Simulation summary

When a Zn atom (neighbours O at 1.90, 2.03 and 2.09 Å; H at 1.60 Å; nearest metal Zn at 2.60 Å; 1.6 Å from the defect) at an O vacancy holding one H (charge -1; as H on metal; the missing O was bonded to 1 In, 1 Ga and 2 Zn; nearest metals Zn at 1.8 Å, In at 2.0 Å, Ga at 2.2 Å, Zn at 2.3 Å and In at 3.4 Å) in amorphous InGaZnO4 cooled from the melt at 270 K/ps is calculated with HSE06 on r2SCAN geometries (remark: such values missed their lab check; a learned potential made the glass; it may ionize in a larger cell; metals trap two of the electrons, and in HSE06 such forms are almost never as stable as charge +1; includes a lasting rearrangement of the glass; the sign means little, as η is near 1), the quadrupole coupling C_Q of ⁶⁷Zn is -35.7 MHz and the field-gradient asymmetry η is 0.89.